Computed values

- α-SiO2(0001) (quartz, bare siloxane termination + 2.8 adsorbed HBr per nm²), 1.44 nm² cell: r2SCAN+rVV10 (remark: a rebuilt layer, which a real surface needn't reach) initial-state mean Bader charge of the surface silicon atoms that go on to bond 1 added Br 3.35 e, q_Si from Bader analysis, averaged over surface Si with 1 bonded added Br, after modification 3.25 e, average initial length of the Si–O back bonds left unbroken by the modification, for surface Si atoms that bond to 1 added Br 1.607 Å, d_bb(Si–O), mean over intact back bonds, after modification, surface Si bonded to 1 added Br 1.611 Å
- 4H-carborundum, Os_Si, on the quasi-cubic site of Si, net spin 2 μB at charge +2 and 1 μB at charge +1: HISS (remark: this method missed its lab check) (+2/+1) level relative to the valence band maximum 0.45 eV, (+2/+1) level's depth below the conduction band minimum 3.23 eV
- Sc-substituted wurtzite AlN (33.3% cation-site substitution), (0001) film at -2% biaxial strain, one quasi-random Al32Sc16N48 cell: r2SCAN+rVV10 (remark: this method missed its lab check) optical dielectric constant normal to the c-axis 4.95, ε_zz^∞ (z ∥ c) 5.16
- Si0.5Ge0.5(100)-(2×1), with one H on each dimer atom, band of the antisymmetric deformation of CH3 bonded to Si (6 modes per cell) at the reacting site after the step Si-H* + SiMe3(NMe2) → Si-SiMe3* + HNMe2, 1.2 nm² cell: r2SCAN+rVV10 (remark: one random arrangement of the alloy; the product may have lower forms) harmonic vibrational frequency (intensity-weighted average) 1439 1/cm, harmonic wavenumber after deuteration (H → D) 1039 1/cm
- amorphous InGaZnO4 of low density (5.24 g/cm³), Zn atom (bonded to 4 O; to 5 O without the defect; 3.90 Å from the defect) at an O vacancy holding two H (charge +2; as one H on metal and a hydroxyl; the missing O was bonded to 2 Ga and 1 Zn; nearest metals Ga at 1.9 Å, Ga at 1.9 Å, Zn at 2.6 Å, In at 3.6 Å and Ga at 3.8 Å): r²SCAN (remark: such values missed their lab check; a learned potential made the glass) C_Q(⁶⁷Zn) 23.5 MHz, EFG asymmetry parameter η 0.78
- AlFI2* on Al-terminated Al3Ta(110): rev-vdW-DF2 (remark: this method missed its lab check) chemisorption or physisorption energy (negative if bound) -2.65 eV, formation energy relative to Al(s), HF(g), HI(g) and H2(g) -5.69 eV
- O-vacancy defect in a-In-Ga-Zn-O of metal composition In:Ga:Zn = 3:1:2 (atomic), mean over 4 sites with 2 In + 1 Ga around the O site: HSE (remark: a learned potential made the glass; not checked against measurements; the RPA puts such levels lower in energy; leaves out sites that trap nothing; some of its traps are shallow in r2SCAN, and may ionise in a larger cell) (+2/0) level's depth below the conduction band minimum -0.28 eV, E_CBM − ε(+2/0), with any energy-lowering hop made in each charge state -0.42 eV, thermodynamic +2/0 transition level measured down from the CBM, both charges on a single site -0.17 eV
- diamond cubic Si (Fd-3m), C on Si's site next to Zn on Si's site, charge 0, spin 1, about C3v symmetry, nucleus: Si with 4 Si at 2.36 Å, 5.95 Å from the atom with the most spin, mean of 6 alike: PBEsol on HSE06 geometries (remark: the isotropic part lacks core polarization) ²⁹Si isotropic hyperfine coupling constant -2.12 MHz, axial component b of the ²⁹Si hyperfine tensor (A∥ = a + 2b) -1.13 MHz
- gaseous TiCp, name: (cyclopentadienyl)titanium: ωB97X-D3(BJ) (remark: a ground state's spin is unsure) zero-point energy correction 2.278 eV
- a-Si:H with 10 at.% H (H12Si108 model), one Ne atom: PBE0-D3(BJ) on r2SCAN+rVV10 geometries (remark: not checked against measurements; a learned potential made the glass) ΔE_sol (free gas → lowest-energy site, negative if exothermic, median over 5 cells) 0.03 eV
- the gas-phase dissociative electron attachment e⁻ + Mo(acac) → Mo⁻ + acac, acac: acetylacetonato: PBE0-D3(BJ)//ωB97X-D3(BJ) (remark: not checked against measurements; a ground state's spin is unsure) thermodynamic threshold energy at 0 K 2.67 eV
- La/Ga co-doped ZrO2 (3.12/3.12 cat.%, antipolar o-phase, Pbca) with 1.56% of its O sites vacant for charge balance, stress-free, one quasi-random Zr30LaGaO63 cell: LDA (remark: not checked against measurements) ΔE relative to the polar Pca2_1 phase -16.7 meV per formula unit